When BaCa3Pd2O6 [C2] is calculated with DFT-r2SCAN (remark: doubtful: the cell and its end members may not have kept one structure), the formation energy referenced to the Immm phases of Ba2PdO3 and Ca2PdO3 is 44.56 meV/atom.
We ran DFT-HSE06 on the (11-20) surface of CsScMnBr6 [P312] (13.6 Å film) and found that its electron affinity (EA) is 3.27 eV.
We ran DFT-r2SCAN on the anticotunnite dilithium oxide (001) surface (t_film = 5.8 Å) and found that its electron affinity (EA) is 0.91 eV.
We ran HSE06+D3 on an ultrathin sheet of Hf2ZrS4Se2 [C2] (number of layers: 1) and found that its cleavage energy E_cl is 0.24 J/m^2.